Calculated properties

Q: What does binary-encounter-Bethe (BEB) theory on Hartree-Fock orbitals with an ωB97M-V threshold give for gaseous Rh(OMe)2 (name: dimethoxorhodium) (remark: not checked against measurements; Hartree-Fock's electronic state may differ from DFT's)?
A: The electron-impact TICS at 10 eV is 0.0708 Å², the electron-impact TICS at 12 eV is 0.268 Å², the electron-impact TICS at 15 eV is 1.33 Å², the electron-impact TICS at 20 eV is 3.68 Å², the electron-impact TICS at 30 eV is 7.74 Å² and the electron-impact TICS at 50 eV is 11.5 Å².

Q: What does binary-encounter-Bethe (BEB) theory on Hartree-Fock orbitals with an ωB97M-V threshold give for gaseous GeMe3(StBu) (name: (tert-butanethiolato)trimethylgermane) (remark: not checked against measurements)?
A: The electron-impact TICS at 10 eV is 0.461 Å², the electron-impact TICS at 12 eV is 1.34 Å², the electron-impact TICS at 15 eV is 3.69 Å², the electron-impact TICS at 20 eV is 9.74 Å², the electron-impact TICS at 30 eV is 18.4 Å² and the electron-impact TICS at 50 eV is 25.2 Å².

Task: estimate the binary-encounter-Bethe (BEB) theory on Hartree-Fock orbitals with an ωB97M-V threshold result for gaseous IrCl2Br2 (name: dibromodichloroiridium) (remark: not checked against measurements; its ionization threshold is unsure; Hartree-Fock's electronic state may differ from DFT's; a ground state's spin is unsure).
Answer: electron-impact TICS at 10 eV 0.0354 Å², electron-impact TICS at 12 eV 0.275 Å², electron-impact TICS at 15 eV 2.23 Å², electron-impact TICS at 20 eV 6.56 Å², electron-impact TICS at 30 eV 12.3 Å² and electron-impact TICS at 50 eV 16.8 Å²

Task: estimate the binary-encounter-Bethe (BEB) theory on Hartree-Fock orbitals with an ωB97M-V threshold result for gaseous SiCl2(NH3) (name: amminedichlorosilicon) (remark: not checked against measurements).
Answer: electron-impact TICS at 10 eV 0.374 Å², electron-impact TICS at 12 eV 0.938 Å², electron-impact TICS at 15 eV 2.68 Å², electron-impact TICS at 20 eV 5.62 Å², electron-impact TICS at 30 eV 9.53 Å² and electron-impact TICS at 50 eV 12.4 Å²

Task: estimate the binary-encounter-Bethe (BEB) theory on Hartree-Fock orbitals with an ωB97M-V threshold result for gaseous Sb2 (name: diantimony) (remark: not checked against measurements).
Answer: electron-impact TICS at 10 eV 1.51 Å², electron-impact TICS at 12 eV 3.48 Å², electron-impact TICS at 15 eV 5.74 Å², electron-impact TICS at 20 eV 8.36 Å², electron-impact TICS at 30 eV 10.7 Å² and electron-impact TICS at 50 eV 11.3 Å²

Task: estimate the binary-encounter-Bethe (BEB) theory on Hartree-Fock orbitals with an ωB97M-V threshold result for gaseous LaCl2I (name: dichloroiodolanthanum) (remark: not checked against measurements; Hartree-Fock's electronic state may differ from DFT's).
Answer: electron-impact TICS at 10 eV 0.0786 Å², electron-impact TICS at 12 eV 1.02 Å², electron-impact TICS at 15 eV 3.89 Å², electron-impact TICS at 20 eV 8.12 Å², electron-impact TICS at 30 eV 12.7 Å² and electron-impact TICS at 50 eV 16.0 Å²

Q: What does binary-encounter-Bethe (BEB) theory on Hartree-Fock orbitals with an ωB97M-V threshold give for gaseous MeOCH2CH2OMe (name: 1,2-dimethoxyethane) (remark: not checked against measurements)?
A: The electron-impact TICS at 10 eV is 0.0240 Å², the electron-impact TICS at 12 eV is 0.431 Å², the electron-impact TICS at 15 eV is 1.35 Å², the electron-impact TICS at 20 eV is 3.84 Å², the electron-impact TICS at 30 eV is 8.28 Å² and the electron-impact TICS at 50 eV is 12.4 Å².

Task: estimate the binary-encounter-Bethe (BEB) theory on Hartree-Fock orbitals with an ωB97M-V threshold result for gaseous CuCl(C2Me2) (name: (2-butyne)chlorocopper) (remark: not checked against measurements; its ionization threshold is unsure; Hartree-Fock's electronic state may differ from DFT's).
Answer: electron-impact TICS at 10 eV 0.305 Å², electron-impact TICS at 12 eV 1.05 Å², electron-impact TICS at 15 eV 2.48 Å², electron-impact TICS at 20 eV 5.14 Å², electron-impact TICS at 30 eV 9.53 Å² and electron-impact TICS at 50 eV 13.6 Å²

Q: What does binary-encounter-Bethe (BEB) theory on Hartree-Fock orbitals with an ωB97M-V threshold give for gaseous B(SiH3)3 (name: tris(silyl)borane) (remark: not checked against measurements)?
A: The electron-impact TICS at 10 eV is 0.0294 Å², the electron-impact TICS at 12 eV is 0.761 Å², the electron-impact TICS at 15 eV is 2.74 Å², the electron-impact TICS at 20 eV is 6.75 Å², the electron-impact TICS at 30 eV is 12.0 Å² and the electron-impact TICS at 50 eV is 15.2 Å².

Q: What does binary-encounter-Bethe (BEB) theory on Hartree-Fock orbitals with an ωB97M-V threshold give for gaseous InCl(NEt2) (name: chloro(diethylamido)indium) (remark: not checked against measurements)?
A: The electron-impact TICS at 10 eV is 0.444 Å², the electron-impact TICS at 12 eV is 1.25 Å², the electron-impact TICS at 15 eV is 3.28 Å², the electron-impact TICS at 20 eV is 7.51 Å², the electron-impact TICS at 30 eV is 13.5 Å² and the electron-impact TICS at 50 eV is 18.7 Å².

Task: estimate the binary-encounter-Bethe (BEB) theory on Hartree-Fock orbitals with an ωB97M-V threshold result for gaseous FeMe2 (name: dimethyliron) (remark: not checked against measurements; Hartree-Fock's electronic state may differ from DFT's).
Answer: electron-impact TICS at 10 eV 0.114 Å², electron-impact TICS at 12 eV 0.524 Å², electron-impact TICS at 15 eV 1.56 Å², electron-impact TICS at 20 eV 3.82 Å², electron-impact TICS at 30 eV 6.86 Å² and electron-impact TICS at 50 eV 9.24 Å²

Task: estimate the binary-encounter-Bethe (BEB) theory on Hartree-Fock orbitals with an ωB97M-V threshold result for gaseous GeHI (name: iodogermylene) (remark: not checked against measurements).
Answer: electron-impact TICS at 10 eV 0.254 Å², electron-impact TICS at 12 eV 1.39 Å², electron-impact TICS at 15 eV 3.45 Å², electron-impact TICS at 20 eV 5.95 Å², electron-impact TICS at 30 eV 8.64 Å² and electron-impact TICS at 50 eV 9.88 Å²